Q: What does HSE06-D3(BJ)//r2SCAN+rVV10 give for the reaction O-WF5* + H2O + H2O → O-WF4(OH)* + HF + H2O (co-reactant's ligand exchange; following O-H* + WF6 → O-WF5* + HF; the grafted W is bonded to one O of the surface) on α-cristobalite SiO2(101) with 4.9 single Si-OH groups per nm² (surface supercell of 1.63 nm²) (remark: r2SCAN+rVV10 missed its lab check on barriers)?
A: The forward reaction barrier from the adsorbed state is 0.98 eV, the ΔE‡ measured from the infinitely separated reactants is -0.40 eV, the activation energy of the reverse reaction starting from the adsorbed products is 0.95 eV and the max(Ej − Ei) over all states i and later states j of the reaction path, including the desorbed state is 1.39 eV.